DFT results

O interstitial at the 48.9° asymmetric Σ51 (1 -4 0)/(-10 -2 7) grain boundary in bcc Mo, site ranked 102 of 121 from the most stable by a learned potential, 0.81 solute atoms per nm²; r²SCAN + Landauer transport (remark: this method missed its lab check on pure metals' clean boundaries); segregation-induced change in GB specific resistance: 0.052 fΩ m²; ASR (area-specific resistance): 1.07 fΩ m²; electron reflection coefficient R (mean), (1 -4 0) side incidence: 57.6 %; electron reflection coefficient R (mean), (-10 -2 7) side incidence: 55.4 %; Landauer conductance per unit cross-sectional area: 0.5276 ×10¹⁵ S/m²
Σ3 (112)[1-10] symmetric tilt grain boundary of CsCl-structured RuAl with H in interstitial sites, 2.29 solute atoms per nm²; PBEsol + Landauer transport (remark: the same calculation in r2SCAN missed its lab check on pure metals' clean boundaries); segregation-induced change in GB specific resistance: -0.020 fΩ m²; ASR (area-specific resistance): 0.602 fΩ m²; 1 − T̄ (T̄ = mean electron transmission probability): 45.1 %; Landauer conductance per unit cross-sectional area: 0.7501 ×10¹⁵ S/m²
B-doped (10-11)[1-210] symmetric tilt grain boundary in hcp Ru, interstitial, 7.6 solute atoms per nm²; LAK + Landauer transport (remark: the same calculation in r2SCAN missed its lab check on pure metals' clean boundaries; the solute changed the boundary's structure; may not be converged); segregation-induced change in GB specific resistance: 0.259 fΩ m²; ASR (area-specific resistance): 0.547 fΩ m²; 1 − T̄ (T̄ = mean electron transmission probability): 47.1 %; Landauer conductance per unit cross-sectional area: 0.8608 ×10¹⁵ S/m²
copper at a coherent Σ3 (111)[1-10] twin boundary in face-centered cubic rhodium, substituting for Rh, 3.2 solute atoms per nm²; r²SCAN + Landauer transport (remark: this method missed its lab check on pure metals' clean boundaries; may not be converged); segregation-induced change in GB specific resistance: 0.136 fΩ m²; ASR (area-specific resistance): 0.210 fΩ m²; 1 − T̄ (T̄ = mean electron transmission probability): 31.7 %; Landauer conductance per unit cross-sectional area: 1.512 ×10¹⁵ S/m²
Si at the [1-10]-tilt Σ11 (113) symmetric grain boundary in fcc Cu, substituting for Cu, 1.18 solute atoms per nm²; PBEsol + Landauer transport (remark: the same calculation in r2SCAN missed its lab check on pure metals' clean boundaries; may not be converged); segregation-induced change in GB specific resistance: 0.0529 fΩ m²; ASR (area-specific resistance): 0.118 fΩ m²; 1 − T̄ (T̄ = mean electron transmission probability): 11.8 %; Landauer conductance per unit cross-sectional area: 1.002 ×10¹⁵ S/m²
Cl on the Ni site at the Σ3 (112)[1-10] symmetric tilt grain boundary of CsCl-type NiAl, 4.98 solute atoms per nm²; LAK + Landauer transport (remark: the same calculation in r2SCAN missed its lab check on pure metals' clean boundaries); segregation-induced change in GB specific resistance: 1.07 fΩ m²; ASR (area-specific resistance): 1.37 fΩ m²; 1 − T̄ (T̄ = mean electron transmission probability): 58.9 %; Landauer conductance per unit cross-sectional area: 0.4290 ×10¹⁵ S/m²